First-principles data

Calculations on the band of the bend of SiH bonded to three Si (2 modes per cell) at the reacting site before the step O-H* + HfCl4 → O-HfCl3* + HCl on fully passivated Si(100)-2×1 with one OH on each dimer atom along one side of the row and one H on each along the other (1.2 nm² cell) with DFT-PBEsol (remark: not checked against measurements; rough, from few k-points) yield an infrared band strength per cell, summed over the two in-plane axes of 540 km/mol.

With DFT-PBEsol, we obtain for the band of the Si-N stretch of NH2 bonded to Si (mixed with the motion of the slab's own bonds; 3 modes per cell) at the reacting site before the step N-H* + Hf(NEtMe)4 → N-Hf(NEtMe)3* + HNEtMe on α-cristobalite SiO₂(101) surface with 4.9 NH₂/nm² (1.6 nm² cell) (remark: not checked against measurements; one of several forms of this termination) an IR intensity per cell with the field normal to the surface of 130 km/mol.